With PET-OMat-S (machine-learned potential), we obtain for Sr<sub>2</sub>TiPd<sub>3</sub>As<sub>4</sub> in P-4m2, No. 115 an incompressibility of 79 GPa. With LAK, we obtain for Ti<sub>7</sub>Cu<sub>3</sub>Al<sub>4</sub> in P4mm, No. 99 (remark: doubtful: it includes the strain energy of another functional's geometry) a formation energy per atom of -0.2 eV atom⁻¹. Calculations on a neutral Sr-on-Cs antisite in Cs2SrMgBi2 in P-4m2 (24-atom cell) with DFT-LDA (remark: doubtful) yield a cell spin magnetic moment of 0.000 Bohr magnetons and a maximum spin magnetic moment on a single atom of 0.000 Bohr magnetons. Calculations on K<sub>2</sub>RuBr<sub>6</sub> in C2/m, No. 12 with DFT (PBEsol) yield a mean density of states in a window of roughly ±0.2 eV centred on E<sub>F</sub> of 0.565 states/eV per atom, a spin polarization ratio near the Fermi energy of -99.18 % and a maximum spin magnetic moment on a single atom of 1.323 Bohr magnetons. Calculations on the (110) surface of Zn2SeTe in I-42d (14.5 Å film) with N12-SX yield a theoretical VBM–CBM gap of 2.6 eV. In experiments on bulk ZnSe0.5Te0.5 (alloy, F-43m), the band gap is 2.3 eV. With TPSSh, we obtain for ordered Cd<sub>0.25</sub>Zn<sub>0.375</sub>Hg<sub>0.375</sub>S<sub>0.25</sub>Te<sub>0.75</sub> in C2, No. 5 (remark: doubtful: it includes the strain energy of another functional's geometry) a mixing energy relative to CdHg<sub>3</sub>STe<sub>3</sub> and CdZn<sub>3</sub>STe<sub>3</sub> in the Pmm2 structure of 1.368 meV per atom. Calculations on a (110)-oriented AgIn<sub>4</sub> surface in I4/mmm, No. 139 (t<sub>film</sub> = 7.0 Å) with DFT (PBEsol) (remark: doubtful) yield a mean density of states in a window of roughly ±0.2 eV centred on E<sub>F</sub> of 0.470 states/eV per atom. With r2SCAN meta-GGA, we obtain for a (110)-oriented Mo<sub>2</sub>IrCo surface in P4/mmm, No. 123 (t<sub>film</sub> = 3.8 Å) a surface energy per unit area of 3.0 J/m2. Calculations on a Ga substitutional on Si (GaSi) in chalcopyrite ZnSiAs<sub>2</sub> (substituted fraction x = 1/8) with r2SCAN meta-GGA yield a substitution energy E<sub>sub</sub> of 0.1 eV. With PBEsol+D3(BJ), we obtain for a (311)-oriented surface of gray tin (Sn) (7.9 Å thick hydrogen-passivated film) an E<sub>vac</sub> − E<sub>VBM</sub> of 4.9 eV. With DFT (PBEsol), we obtain for a (100)-oriented AlSb surface in P4<sub>2</sub>/mnm, No. 136 (t<sub>film</sub> = 11.2 Å) an electron affinity of 4.7 eV. When AlSb (zincblende, F-43m) is measured, the electron affinity is 3.65 eV. Calculations on Ca<sub>3</sub>Pt<sub>2</sub>Au in Cmmm, No. 65 with r2SCAN meta-GGA yield a formation energy per atom of -0.9 eV atom⁻¹. Calculations on a (010)-oriented La<sub>3</sub>Co<sub>2</sub>Ni<sub>4</sub> surface in C2/m, No. 12 (t<sub>film</sub> = 7.9 Å) with r2SCAN+rVV10 yield an E<sub>vac</sub> − E<sub>F</sub> of 3.3 eV. With PBEsol+DMFT, we obtain for Y<sub>6</sub>Rh<sub>5</sub>Cu in Cmmm, No. 65 a largest long-lived d-shell local moment in the paramagnetic state of 0.082 Bohr magnetons, a max. instantaneous d moment of 1.184 Bohr magnetons and a quasiparticle mass enhancement 1/Z of 1.063. With r2SCAN+D3(BJ)-ATM, we obtain for a (101)-oriented Y<sub>3</sub>CuZn<sub>2</sub> surface in P4/mmm, No. 123 (t<sub>film</sub> = 13.2 Å) a surface energy per unit area of 1.5 J/m2. Calculations on a neutral Ag-site vacancy (VAg) (site 2 of 2) in Pd<sub>12</sub>Ag<sub>3</sub>Cu in P4/mmm, No. 123 (32-site supercell, all Δμ = 0 relative to the elemental phases) with r2SCAN meta-GGA yield a defect formation energy of 1.5 eV. With HSE06 hybrid DFT, we obtain for a (110)-oriented BaLa<sub>2</sub>Zn<sub>3</sub> surface in P4/mmm, No. 123 (t<sub>film</sub> = 5.3 Å) (remark: doubtful: it includes the strain energy of another functional's geometry) a surface energy per unit area of 0.7 J/m2. Calculations on the (100) surface of SmRh2Ge2 in I4/mmm (4.1 Å film) with PBEsol+DMFT yield a largest long-lived d-shell local moment in the paramagnetic state of 0.041 Bohr magnetons, a max. instantaneous d moment of 1.164 Bohr magnetons and a quasiparticle mass enhancement 1/Z of 1.046. With r2SCAN meta-GGA, we obtain for a neutral W self-interstitial (W<sub>i</sub>) in WSn<sub>3</sub>S<sub>5</sub>Se<sub>3</sub> in Cm, No. 8 (24-site supercell, all Δμ = 0 relative to the elemental phases) a defect formation energy of -0.3 eV. Calculations on a (100)-oriented V<sub>5</sub>GaAl<sub>2</sub> surface in I4/mmm, No. 139 (t<sub>film</sub> = 9.1 Å) with DFT (PBEsol) yield an E<sub>vac</sub> − E<sub>F</sub> of 4.5 eV. With DFT (PBEsol), we obtain for MoFe<sub>3</sub>Co in P1, No. 1 a mean density of states in a window of roughly ±0.4 eV centred on E<sub>F</sub> of 0.953 states/eV per atom, a spin polarization ratio near the Fermi energy of -25.90 %, a Voigt–Reuss–Hill shear modulus of 93.37 GPa, an E<sub>Hill</sub> of 246.6 GPa, a maximum spin magnetic moment on a single atom of 2.267 Bohr magnetons and a Poisson's ratio ν<sub>H</sub> in the Hill approximation of 0.320. With HSE06 hybrid DFT, we obtain for Y<sub>4</sub>ZrSi<sub>3</sub> in P-31m, No. 162 a mean density of states in a window of roughly ±0.4 eV centred on E<sub>F</sub> of 0.486 states/eV per atom. Calculations on the (010) surface of K3Na2I5 in Immm (10.3 Å film) with HSE06 hybrid DFT yield an electron affinity of 1.6 eV. Calculations on Cu<sub>2</sub>ZnSiS<sub>3</sub>Se in Cm, No. 8 with HSE06 hybrid DFT yield a closest atom–atom distance of 2.146 Å. With r2SCAN meta-GGA, we obtain for a (11-20)-oriented ordered In<sub>0.75</sub>Ga<sub>0.25</sub>As<sub>0.25</sub>Sb<sub>0.75</sub> surface in R3m, No. 160 (t<sub>film</sub> = 8.9 Å) a mean distance to the closest neighbouring atom of 2.688 Å, a slab thickness between the outermost nuclei of 7.668 Å and a closest atom–atom distance of 2.621 Å. With r2SCAN+rVV10, we obtain for a neutral Fe-site vacancy (VFe) in FeOBr in P2/c, No. 13 (24-site supercell, all Δμ = 0 relative to the elemental phases) (remark: doubtful: it includes the strain energy of another functional's geometry) a defect formation energy of 5.3 eV. With HSE06 hybrid DFT, we obtain for Ti<sub>8</sub>C<sub>4</sub>NO<sub>3</sub> in R-3m, No. 166 an incompressibility of 259 GPa. Calculations on a Sn substitutional on Co (SnCo) in Mn<sub>2</sub>CoAl in F-43m, No. 216 (substituted fraction x = 1/8) with r2SCAN meta-GGA (remark: doubtful: the run may have ended in a false, metastable or unconverged electronic or spin state) yield an a of 6.030 Å, a mean distance between the dopant and its 8 nearest neighbours of 2.778 Å and a relative change in mean atomic volume of 6.294 %. Calculations on the (100) surface of MnZn2N3 in Cmc21 (4.7 Å film) with DFT (PBEsol) (remark: not the ground state) yield a surface energy per unit area of 1.2 J/m2. Calculations on a S substitutional on Se (SSe) (6-fold site) in paraguanajuatite (Bi<sub>2</sub>Se<sub>3</sub>) (substituted fraction x = 1/21) with PET-OMat-S+D3(BJ) (machine-learned potential) yield a substitution energy E<sub>sub</sub> of -0.2 eV. Calculations on a (101)-oriented Ni<sub>2</sub>AuSn surface in I4/mmm, No. 139 (t<sub>film</sub> = 8.8 Å) with r2SCAN meta-GGA yield an E<sub>vac</sub> − E<sub>F</sub> of 4.7 eV. With DFT (PBEsol), we obtain for N substituting for C in Nb4InC2Se in P-6m2 (12.5% N) a mean density of states in a window of roughly ±0.4 eV centred on E<sub>F</sub> of 0.452 states/eV per atom.